Calculated properties

monoclinic Sr4CrFeO6 [No. 12] (uniaxially strained by -0.8% along [001]) was studied in PBEsol, where its magnetic moment per atom equals 0.13 μB per atom. tetragonal SrFe2Se4 [No. 87] was studied in r2SCAN, where its magnetic moment per atom equals 0.86 μB per atom. Within PBEsol, trigonal Cs2MnF6 [No. 164] ((0001) biaxial strain, ε = -1%) is found to have a magnetic moment per atom of 0.33 μB per atom. Within MS-PBEl, tetragonal BaCoS2 [P4/nmm] is found to have a magnetic moment per atom of 0.47 μB per atom. monoclinic C12H20CoN2O12 [No. 12] was studied in r²SCAN+SOC, where its magnetic moment per atom equals 0.06 μB per atom. cubic MnCo2Pb [No. 225] (uniaxial ε_[001] = +1.5%, ε_⊥ = 0) was studied in MS-B86bl, where its magnetic moment per atom equals 1.35 μB per atom. orthorhombic Fe6In2SnPb3 [No. 44] was studied in r2SCAN (remark: not the ground state), where its magnetic moment per atom equals 1.25 μB per atom. Within PBEsol, hexagonal MnNi5 [No. 189] is found to have a magnetic moment per atom of 0.96 μB per atom. UFeGa5 [P4/mmm] was studied in r2SCAN, where its magnetic moment per atom equals 0.16 μB per atom. Within rMS-RPBEl, monoclinic Fe8Al2Si [No. 12] (ferromagnetic (010) sheets with alternating magnetization) is found to have a magnetic moment per atom of 0.00 μB per atom. monoclinic InFeGaF6 [No. 5] (↑↑↓↓) was studied in PBEsol, where its magnetic moment per atom equals 0.00 μB per atom. tetragonal EuMg2Ge2 [No. 139] was studied in HSEsol, where its magnetic moment per atom equals 1.43 μB per atom. Within HSE06, trigonal Ba2MnO3 [No. 164] (under an applied pressure of 16 GPa) is found to have a magnetic moment per atom of 0.83 μB per atom. MnPt2Ni5 [Cmmm] was studied in SCAN, where its magnetic moment per atom equals 1.07 μB per atom. monoclinic Mn2Au4Pd3 [No. 12] was studied in r2SCAN (remark: not the ground state), where its magnetic moment per atom equals 1.01 μB per atom. Within r2SCAN, TiV3Co8 [P-4m2] (on the lattice of TiV3Cr8) is found to have a magnetic moment per atom of 1.38 μB per atom.